Simulation summary

Q: What does r²SCAN+rVV10 give for the etch step Cl(g) → Cl (on the site's own Si and its neighbour Si), with the surface's Si-Si (the named bond) parted (the first reaction of Cl• near the Si-Si dimer bond of (*Si)2(*SiCl)SiCl; doped with As; As in place of a subsurface Si, two bonds from the site) on Si(100)(2×1) with two Cl atoms per dimer (one on each Si) (1.18 nm² surface cell) (remark: this method missed its lab check on barriers; another bond may react more easily; for very heavy doping, and the dopant's effect is uncertain by about 0.1 eV; no saddle was found; semilocal DFT tends to lower or remove radicals' barriers)?
A: The activation energy relative to the start of the reaction path is 0.00 eV.

Q: What does r²SCAN+rVV10 give for the reaction O-V(NMe2)3* + H2O → O-V(NMe2)2(OH)* + HNMe2 (co-reactant's ligand exchange; following O-H* + V(NMe2)4 → O-V(NMe2)3* + HNMe2; the grafted V is bonded to one O of the surface) on low-cristobalite SiO$_{2}$(101) with 4.9 single silanol groups per square nanometre (1.63 nm² surface cell) (remark: this method missed its lab check on barriers; the reference surface isn't in its lowest form; the reference surface relaxed to a lower form)?
A: The E$_{a}$ (relative to the adsorbed state) is 0.28 eV, the relative energy of the transition state (zero = separated reactants) is -0.35 eV, the E$_{a}$,rev (from adsorbed products) is 0.57 eV and the overall activation energy, largest rise from any state to a later one, with desorption included is 0.73 eV.

Task: estimate the HSE06-D3(BJ)//r²SCAN+rVV10 result for the reaction Sb(CH3)3(g) → Sb(CH3)2* + CH3* (dissociative adsorption; Sb(CH3)2 goes to the As atom and CH3 to the Ga atom) at two top atoms that face each other across a trough (bare Ga and bare As) on clean GaAs(110) (1.35 nm² cell) (remark: r2SCAN+rVV10 missed its lab check on barriers; a higher saddle may lie on the way).
Answer: E$_{a}$ (relative to the adsorbed state) 1.62 eV, relative energy of the transition state (zero = separated reactants) 0.21 eV and reverse reaction barrier 1.20 eV

Task: estimate the HSE06-D3(BJ)//r²SCAN+rVV10 result for the reaction SiH3* + H* → SiH4(g) (recombinative desorption) at two neighbouring top atoms (Ga-SiH3 and Ga-H) on H-passivated GaN(0001), except at the reaction site (three-quarters of the surface atoms H-terminated, A = 1.05 nm² per cell) (remark: r2SCAN+rVV10 missed its lab check on barriers; a higher saddle may lie on the way; the saddle covers only a later part of the step; the surface rearranged as it relaxed).
Answer: barrier height 2.51 eV and overall activation energy, largest rise from any state to a later one, with desorption included 2.85 eV

Q: What does rev-vdW-DF2//r²SCAN+rVV10 give for the reaction C2H5* → H* + C2H4(g) (β-hydride elimination; the group's β H atom goes to the In atom that bore the alkyl) at two neighbouring top atoms (In-C2H5 and In-H) on H-passivated InN(0001), except at the reaction site (three-quarters of the surface atoms H-terminated, A = 1.30 nm² per cell) (remark: not checked against measurements)?
A: The barrier height is 1.11 eV, the reverse activation energy from an intermediate is 1.05 eV and the overall activation energy, largest rise from any state to a later one, with desorption included is 1.39 eV.

Q: What does rev-vdW-DF2//r²SCAN+rVV10 give for the reaction H2O(g) → OH* + H* (dissociative adsorption; OH goes to the Ge adatom and H to the Ge rest atom) at an adatom and the nearest rest atom (bare Ge and bare Ge) on clean Ge(111)-2×2 adatom surface (1.66 nm² surface cell) (remark: r2SCAN+rVV10 missed its lab check on barriers)?
A: The E$_{a}$ (relative to the adsorbed state) is 0.67 eV, the relative energy of the transition state (zero = separated reactants) is 0.43 eV and the reverse reaction barrier is 0.90 eV.

Q: What does PBE0-D3(BJ) on r²SCAN+rVV10 geometries give for the reaction Si-O + NH3 → Si-NH2 + H-O of one molecule with one Si-O bond in CaMgSi$_{2}$O$_{6}$ (amorphous) (one scissile bond of 1.65 Å chosen for a low-energy product, 4 O around the attacked Si, 1 Si and 2 Mg around the leaving O at 113° and 125° to the scissile bond) (remark: barely checked against measurements; a learned potential made the glass; other bonds change too; probably about 0.2 eV too low, to judge by coupled cluster on molecules; the search is unsure in glasses with a metal; includes the molecule's move from another atom, where it may react more easily)?
A: The activation barrier ΔE‡ referenced to the molecule's most stable precursor state at the bond is 2.26 eV.

Q: What does rev-vdW-DF2//r²SCAN+rVV10 give for the reaction O-MoF5* + H2O → O-MoF4(OH)* + HF (co-reactant's ligand exchange; following O-H* + MoF6 → O-MoF5* + HF; the grafted Mo is bonded to one O and one OH of the surface) on amorphous InGaZnO$_{4}$ surface with an OH density of 6.9 nm⁻² (1.16 nm² surface cell) (remark: r2SCAN+rVV10 missed its lab check on barriers; a higher saddle may lie on the way; one patch of a glass that a learned potential made; the saddle may be that of another motion)?
A: The kinetic barrier, largest minimum-to-TS energy rise is 0.52 eV, the relative energy of the transition state (zero = separated reactants) is -0.34 eV, the E$_{a}$,rev (largest minimum-to-saddle rise) is 0.40 eV and the overall activation energy, largest rise from any state to a later one, with desorption included is 0.94 eV.

Task: estimate the RPBE//r²SCAN+rVV10 result for the etch step (*AsF)(*F)2InF → the surface without it + InF3(g) (InF3 leaving; once the site has reacted with 3 F2) on bare InAs(110) surface (1.57 nm² surface cell) (remark: not checked against measurements; it's only for a move to another site; the saddle covers only part of the step; the saddle may be that of another motion).
Answer: activation energy barrier 0.39 eV, reverse activation barrier relative to the adsorbed products 0.40 eV and overall energy barrier, desorption included (largest energy rise from any state to any later state) 0.89 eV

Task: estimate the PBE0-D3(BJ) on r²SCAN+rVV10 geometries result for the reaction Ta-N + H2S → Ta-SH + H-N of one molecule with one Ta-N bond in Ta$_{3}$N$_{5}$ (amorphous) (at the bond with the lowest-energy activated complex found) (remark: barely checked against measurements; a learned potential made the glass; probably about 0.2 eV too low, to judge by coupled cluster on molecules; the search is unsure in glasses with a metal; the molecule may have easier ways to react; the attacked bond doesn't fully break).
Answer: activation barrier ΔE‡ referenced to the molecule's most stable precursor state at the bond 0.35 eV

Task: estimate the HSE06-D3(BJ)//r²SCAN+rVV10 result for the reaction AsH3(g) + CH3* → AsH2* + CH4(g) (exchange with a surface group; the molecule's H atom bonds to the surface group's C atom, and the rest of the molecule stays on the surface) at a surface In atom on otherwise bare InSb(110) (neighbouring Sb site occupied by H, cell area 1.80 nm²) (remark: not checked against measurements).
Answer: E$_{a}$ (relative to the adsorbed state) 1.02 eV, relative energy of the transition state (zero = separated reactants) 0.27 eV and E$_{a}$,rev (from adsorbed products) 1.57 eV

Q: What does r²SCAN+rVV10 give for the reaction Zr-O + NH3 → Zr-NH2 + H-O of one molecule with one Zr-O bond in ZrSiO$_{4}$ (amorphous) (at one representative 2.24 Å Zr–O bond, attacked Zr coordinated by 6 O, leaving O by 1 Si and 2 Zr at 106° and 129° to that bond) (remark: barely checked against measurements; a learned potential made the glass; other bonds change too; probably about 0.2 eV too low, to judge by coupled cluster on molecules; the search is unsure in glasses with a metal; includes the molecule's move from another atom, where it may react more easily; the attacked bond doesn't fully break)?
A: The activation barrier ΔE‡ referenced to the molecule's most stable precursor state at the bond is 3.53 eV.

Q: What does r²SCAN+rVV10 give for the etch step *WOCl2 + *Cl → WOCl3(g) (the W is an adatom, and takes Cl from the terrace) on W(110) with its terrace covered by 5.3 Cl per nm² (1.13 nm² surface cell) (remark: not checked against measurements; a higher saddle may lie on the way; the saddle may be that of another motion)?
A: The activation energy barrier is 0.41 eV and the reverse activation barrier relative to the adsorbed products is 0.30 eV.

Q: What does PBE0-D3(BJ) on r²SCAN+rVV10 geometries give for the reaction Si-O + CH3OH → Si-OCH3 + H-O of one molecule with one Si-O bond in BPSG with an atomic ratio B:P:Si = 3:2:14 (modeled as Si$_{28}$B$_{6}$P$_{4}$O$_{75}$) (at the bond with the lowest-energy activated complex found) (remark: barely checked against measurements; the glass is a bond-switching model; probably about 0.2 eV too low, to judge by coupled cluster on molecules; a higher saddle may lie on the way)?
A: The activation barrier ΔE‡ referenced to the molecule's most stable precursor state at the bond is 0.65 eV.

Q: What does r²SCAN+rVV10 give for the reaction Si-O + H2S → Si-SH + H-O of one molecule with one Si-O bond in La$_{2}$Si$_{2}$O$_{7}$ (amorphous) (at one typical bond) (remark: barely checked against measurements; a learned potential made the glass; probably about 0.2 eV too low, to judge by coupled cluster on molecules; the search is unsure in glasses with a metal; many such bonds gave no path; a higher saddle may lie on the way; includes the molecule's move from another atom, where it may react more easily)?
A: The activation barrier ΔE‡ referenced to the molecule's most stable precursor state at the bond is 1.01 eV.

Task: estimate the HSE06-D3(BJ)//r²SCAN+rVV10 result for the ligand transfer F* + HBr → Br* + HF, which hands Br to a top Al atom (originally bonded to 4 F and 2 O) on a-AlOF (1.39 nm² surface cell) (remark: r2SCAN+rVV10 missed its lab check on barriers; a higher saddle may lie on the way; one site of one small amorphous model; the barrier may be largely the molecule's release from another site; the starting site has a lower form).
Answer: activation energy E$_{a}$, referenced to the adsorbed state 0.79 eV, apparent activation barrier relative to the separated reactants 0.18 eV, reverse activation barrier relative to the adsorbed products 0.06 eV and overall energy barrier, desorption included (largest energy rise from any state to any later state) 0.79 eV